Simulation summary

- tetragonal CaIrPtSi2 in P4/nmm: DFT (PBEsol) minimum optical phonon frequency ω_min at the Γ point (imaginary modes negative) 61.96 cm⁻¹
- (001) orthorhombic Fe2GeO5 surface in Cmcm, 14.2 Å film: DFT (PBEsol) net magnetic moment μ 1.03 μB per atom
- (001) monoclinic aluminum oxide surface in P21/c, 7.5 Å film: DFT (PBEsol) E_vac − E_VBM 6.83 eV
- Ru2NiAl3 in P4/mmm, (101) surface, 8.4 Å film: HSE06 hybrid DFT (remark: doubtful: it includes the strain energy of another functional's geometry) surface formation energy 2.71 J m-2
- Te3As4 in C2/m: rev-vdW-DF2 electronic DOS in a window of about ±0.4 eV centered on the Fermi energy 0.208 states/eV per atom
- monoclinic Zn2Cr3O8 in C2/m: r2SCAN meta-GGA computed electronic band gap 0.00 eV
- cubic Cu3AlTe4 in P-43m, tin dopant on an aluminum site (Sn_Al), 1 in 4: r2SCAN meta-GGA (remark: doubtful) ΔE_sub 1.37 eV
- (11-20) trigonal Zr3VIn2C2 surface in P3m1, 4.9 Å film: r2SCAN+D3(BJ)-ATM work function 3.53 eV
- (110) tetragonal Ti2Fe surface in I4/mmm, 10.4 Å film: HSE12 work function 4.22 eV
- Sr2Ca in I4/mmm, (110) surface, 8.7 Å film: DFT (PBEsol) electronic DOS in a window of about ±0.2 eV centered on the Fermi energy 1.217 states/eV per atom
- (110) B19 MoPt surface, 5.8 Å film: HSE06 hybrid DFT computed electronic band gap 0.00 eV
- rhombohedral Ca3Ni8In in R3m, neutral nickel vacancy (V_Ni) (site 1 of 4), 36-atom cell, from the pure elements: HSE06 hybrid DFT (remark: doubtful: it includes the strain energy of another functional's geometry) energy of formation 1.08 eV
- (11-20) rhombohedral Ga2Al3P5 surface in R3m, 7.7 Å film: r2SCAN-L electron affinity χ 4.18 eV
- (010) orthorhombic VNbO4 surface in Cmm2, 10.0 Å film: HSE06 hybrid DFT work function 5.66 eV
- (10-10) hexagonal SrAu2In surface in P63/mmc, 12.4 Å film: r2SCAN+SOC (remark: doubtful: it includes the strain energy of another functional's geometry) surface formation energy 0.91 J m-2
- tetragonal Ni9InSb2 in P4/mmm, gallium dopant on an indium site (Ga_In), 1 in 4: r2SCAN meta-GGA lattice parameter a 3.680 Å, c-axis length 11.01 Å, doped-site bond distance d_avg, averaged over the 12 nearest neighbours 2.550 Å, per-atom volume change ΔV/V_0 -0.992 %
- YbOBr in P4/nmm, sheet, 1 layer: optB86b-vdW energy of cleavage 0.32 J m-2
- monoclinic InAl3P2As2 in Cm: HSE06 hybrid DFT minimum interatomic distance 2.361 Å
- WRu2 in I41/amd, (001) surface, 11.7 Å film: r2SCAN meta-GGA mean nearest-neighbour distance 2.644 Å, slab thickness between the outermost nuclei 9.783 Å, minimum interatomic distance 2.584 Å
- rhombohedral Ga7Te10 in R32, zirconium dopant on a gallium site (Zr_Ga) (site 1 of 3), 1 in 14: r2SCAN meta-GGA lattice parameter a 14.75 Å, c-axis length 18.01 Å, doped-site bond distance d_avg, averaged over the 4 nearest neighbours 2.839 Å, per-atom volume change ΔV/V_0 2.203 %
- orthorhombic Ca2AsH in Cmcm, neutral arsenic vacancy (V_As), 32-atom cell, from the pure elements: DFT (PBEsol) energy of formation 3.86 eV
- tetragonal LaPd6Sb in P4/mmm: PET-MAD-S 1.6 (machine-learned potential) volume 17.4 Å³/atom
- orthorhombic Sc2WBiO8 in Cmmm: r2SCAN meta-GGA electronic DOS in a window of about ±0.4 eV centered on the Fermi energy 0.111 states/eV per atom
- rhombohedral Pb2TaRuO6 in R-3: r2SCAN meta-GGA enthalpy of formation -1.82 eV/atom